First-principles data

Within ωB97M-V/SMD//B3LYP-D4, the third intermediate in the aqueous cleavage of the Si-Ge bond of SiH3-GeH3 (a cluster model of SiGe) by F⁻ with NH4⁺ (3 further explicit waters, etchant at 1 mol/L, its parts already together, associative path; at this point: with the bond broken and a new group on the center) is found to have an IAO charge on the central Si atom of 1.05 e and an IAO-derived partial atomic charge on the Ge being displaced of -0.41 e.
Within ωB97M-V/SMD//B3LYP-D4, the fourth transition state in the aqueous cleavage of the Si-Si bond of SiF3-SiF3 (a cluster model of silicon) by HF2⁻ (3 further explicit waters, etchant at 1 mol/L, associative path; at this point: 2 H transfers) is found to have an IAO charge on the central Si atom of 2.10 e and an IAO-derived partial atomic charge on the Si being displaced of 1.24 e.
Within ωB97M-V/SMD//B3LYP-D4, the second intermediate in the aqueous cleavage of the Si-Si bond of SiH2(OH)-SiH3 (a cluster model of silicon) by OH⁻ with N(CH3)4⁺ (3 further explicit waters, etchant at 1 mol/L, its parts already together, associative path; at this point: with the bond broken and a new group on the center) is found to have an IAO charge on the central Si atom of 1.36 e and an IAO-derived partial atomic charge on the Si being displaced of -0.27 e.
Within ωB97M-V/SMD//B3LYP-D4, the second intermediate formed when OH⁻ cleaves the Si-Si bond of Si(SiH3)F2-SiH3 (cluster model of silicon) in water (2 further explicit waters, etchant at 1 mol/L, associative path; at this point: with the bond broken and a new group on the center) is found to have an IAO charge on the central Si atom of 1.63 e, an IAO-derived partial atomic charge on the Si being displaced of -0.23 e and a Si-O Wiberg bond order (new bond) of 0.82.